Y$_2$CuGe$_6$ (yttrium copper germanide) (space group Amm2) (r2SCAN-optimized geometry with lattice parameters b < a < c) was studied in DFT-r2SCAN, where its average Fermi velocity equals 7.84 ×10⁵ m/s. Within DFT-PBEsol, LaNiGa$_2$ intermetallic (space group Cmmm) (geometry optimized at the r²SCAN level, axis convention a < c < b) is found to have an average Fermi velocity of 4.13 ×10⁵ m/s. MoSi2-type Hf$_2$Cu (structure optimized with r2SCAN) was studied in DFT-PBEsol, where its average Fermi velocity equals 4.67 ×10⁵ m/s. Within DFT-HSE06, delta′-Al3Li (space group Pm-3m) (r2SCAN structure) is found to have an average Fermi velocity of 14.1 ×10⁵ m/s. CaCu5-type LaCu$_5$ (structure optimized with r2SCAN) was studied in DFT-r2SCAN, where its average Fermi velocity equals 5.41 ×10⁵ m/s. Within r2SCAN + SOC, Li2IrGa (space group F-43m) (r2SCAN structure) is found to have an average Fermi velocity of 8.51 ×10⁵ m/s. Within DFT-HSE06, Nb$_4$CuSi (niobium copper silicide) (space group P4/mcc) (structure optimized with r2SCAN) is found to have an average Fermi velocity of 3.58 ×10⁵ m/s. Within DFT-r2SCAN, Ta$_6$Zn$_7$ intermetallic (space group R$\bar{3}$m) (structure optimized with r2SCAN) is found to have an average Fermi velocity of 3.59 ×10⁵ m/s.